Computed values

Crystal; Space group; Case; Theory; WF [eV]
Zr2GeAs; Cmcm; (010) surface; DFT (r2SCAN); 4.26